Simulation summary

V$_{6}$WRu [#38]; DFT (r2SCAN); number of electrons in occupied 3d states per V atom 3.9; centroid of the occupied V 3d PDOS (E$_{F}$ = 0) -1.56 eV; number of electrons in occupied 5d states per W atom 5.2; centroid of the occupied W 5d PDOS (E$_{F}$ = 0) -2.30 eV; number of electrons in occupied 4d states per Ru atom 7.3; centroid of the occupied Ru 4d PDOS (E$_{F}$ = 0) -3.07 eV
SrAgAs [#189]; DFT (r2SCAN); mean Bader atomic volume of strontium 18.8 Å3; mean Bader atomic volume of silver 22.8 Å3; mean Bader atomic volume of arsenic 29.9 Å3